Calculated properties

DFT-r2SCAN run on cubic K2Po (potassium polonide) (space group No. 225), (111) facet, 19.1 Å thick film finished: surface energy per unit area = 0.2 J/m²
PET-OMat-S (machine-learned potential) run on Fe3Co4Ge2 (space group P-3m1), (0001) surface, 7.4 Å film finished: surface energy per unit area = 2.2 J/m²
PET-OMAD-S (machine-learned potential) run on orthorhombic Ga5NAs4 (100) surface (space group No. 44), 5.8 Å thick film finished: surface energy per unit area = 0.6 J/m²
revTPSS run on cubic ReRb2Br6 (111) surface (space group No. 225), 12.1 Å thick film (remark: not the ground state; doubtful: it includes the strain energy of another functional's geometry) finished: surface energy per unit area = 0.0 J/m²
DFT-PBEsol run on hexagonal GaPdSc (10-10) surface (space group No. 189), 18.9 Å thick film finished: surface energy per unit area = 1.8 J/m²
HISS run on tetragonal PdPt2Fe3 (101) surface (space group No. 123), 10.4 Å thick film (remark: doubtful: it includes the strain energy of another functional's geometry) finished: surface energy per unit area = 1.8 J/m²
HSEsol run on monoclinic AuNb4 (001) surface (space group No. 12), 21.7 Å thick film (remark: doubtful: it includes the strain energy of another functional's geometry) finished: surface energy per unit area = 2.5 J/m²
DFT-r2SCAN run on Hf2IrPd (space group Cmcm), (010) surface, 9.6 Å film finished: surface energy per unit area = 2.0 J/m²
DFT-PBEsol run on La2H5 (space group I41/amd), (110) surface, 9.7 Å film finished: surface energy per unit area = 0.9 J/m²
MACE-MPA-0 (machine-learned potential) run on tetragonal SnAuPd (110) surface (space group No. 107), 12.5 Å thick film finished: surface energy per unit area = 0.5 J/m²
r2SCAN+D3(BJ) run on orthorhombic PdLaGe2 (001) surface (space group No. 63), 4.4 Å thick film finished: surface energy per unit area = 1.3 J/m²
HISS run on VMo6 (space group R-3m), (0001) surface, 18.8 Å film (remark: doubtful: it includes the strain energy of another functional's geometry) finished: surface energy per unit area = 3.5 J/m²
DFT-HSE06 run on MgIr8 (space group I4/mmm), (100) surface, 8.2 Å film (remark: doubtful: it includes the strain energy of another functional's geometry) finished: surface energy per unit area = 3.2 J/m²
DFT-PBEsol run on monoclinic Zn5S2SeTe2 (010) surface (space group No. 8), 4.0 Å thick film finished: surface energy per unit area = 0.3 J/m²
PET-OMat-S (machine-learned potential) run on tetragonal Cu4Mg2Ca (100) surface (space group No. 139), 9.9 Å thick film finished: surface energy per unit area = 1.1 J/m²
mBEEF run on tetragonal FeMnYSi2 (100) surface (space group No. 119), 3.8 Å thick film (remark: doubtful: it includes the strain energy of another functional's geometry) finished: surface energy per unit area = 1.8 J/m²
DFT-r2SCAN run on tetragonal Sn2PdMg2 (001) surface (space group No. 141), 19.6 Å thick film finished: surface energy per unit area = 0.8 J/m²
DFT-HSE06 run on orthorhombic Ga4InSb5 (010) surface (space group No. 44), 10.9 Å thick film finished: surface energy per unit area = 0.5 J/m²
DFT-r2SCAN run on rhombohedral Sn6CuCo (10-10) surface (space group No. 148), 8.8 Å thick film finished: surface energy per unit area = 0.5 J/m²
DFT-r2SCAN run on tetragonal Al2Ru3Ta (110) surface (space group No. 123), 4.3 Å thick film finished: surface energy per unit area = 2.7 J/m²
HSEsol run on tetragonal GaPdRuHf (100) surface (space group No. 119), 10.5 Å thick film (remark: doubtful: it includes the strain energy of another functional's geometry) finished: surface energy per unit area = 2.3 J/m²
PET-OMat-S (machine-learned potential) run on hexagonal SnMn (10-10) surface (space group No. 191), 12.3 Å thick film finished: surface energy per unit area = 1.0 J/m²
DFT-r2SCAN run on tetragonal BiCaO2I (100) surface (space group No. 107), 6.0 Å thick film finished: surface energy per unit area = 0.8 J/m²
DFT-PBEsol run on VO (space group R-3m), (11-20) surface, 5.3 Å film (remark: doubtful) finished: surface energy per unit area = 1.5 J/m²